r2SCAN-D4//ωB97X-D3(BJ) gives the gas-phase adduct of In(CH3O)Cl2 with CH3OH preceding protonolysis to In(CH3O)2Cl and HCl (multiplicity: singlet) (remark: not checked against measurements) an enthalpy at 298 K relative to the separated reactants of -84.2 kJ/mol. PW6B95-D3(BJ)//ωB97X-D3(BJ) predicts that the gas-phase silylation Cu(dmap)2 + SiHCl3 → Cu(SiCl3)(dmap) + Hdmap (Hdmap: 1-dimethylamino-2-propanol, dmap: 1-dimethylamino-2-propoxide) (remark: not checked against measurements) has a reaction enthalpy at 298 K of 71.0 kJ/mol. r2SCAN on r2SCAN+rVV10 geometries gives a slab model of the orthorhombic Pca21 Hf0.5Zr0.5O2 (111) surface (free-standing, 3 cation layers) (P ∥ c, alt. Hf/Zr planes, O swapped for 2 F on both sides, 4× per side per 45 Å²) (remark: not checked against measurements; includes the effect of the field from its faces' net charge; it may have no barrier to the lower form; only metastable) an excess energy per surface area (mean of both faces, relative to the crystal and free HF and H2O at 0 K) of -1.050 J/m² and an energy relative to the bulk monoclinic (P21/c) phase and free HF and H2O at 0 K of -441.3 meV per cation. rev-vdW-DF2//r2SCAN+rVV10 gives the reaction Sc(C2H5)* + F* + Zn(C2H5)2(g) → Sc(C2H5)2* + ZnF(C2H5)(g) at a top Sc atom (originally bonded to 5 F) on five-coordinate site of ScF3(100) (1.62 nm^2 surface supercell) (remark: not checked against measurements; includes a rearrangement of the surface) a reaction energy of the ligand's uptake of 1.22 eV.